First-principles data

Compound & Symmetry & Case & Functional & Remark & Result \\
\hline
TaC & Fm$\bar{3}$m & F randomly substituted for C, 12.0 per 100 lattice sites, or 24% of the C sites & PBEsol & the lattice partly rebuilt itself on relaxing & minimum F–F nearest-neighbor distance 1.96 Å; d$_{min}$(F–C) 2.39 Å; d$_{min}$(F–Ta) 1.97 Å; minimum C–C nearest-neighbor distance 2.99 Å; d$_{min}$(C–Ta) 2.00 Å; minimum Ta–Ta nearest-neighbor distance 2.68 Å \\
TiN & Fm$\bar{3}$m & F randomly substituted for N, 12.0 per 100 lattice sites, or 24% of the N sites & PBEsol & - & minimum F–F nearest-neighbor distance 2.12 Å; d$_{min}$(F–N) 2.32 Å; d$_{min}$(F–Ti) 1.93 Å; minimum N–N nearest-neighbor distance 2.81 Å; d$_{min}$(N–Ti) 1.90 Å; minimum Ti–Ti nearest-neighbor distance 2.47 Å \\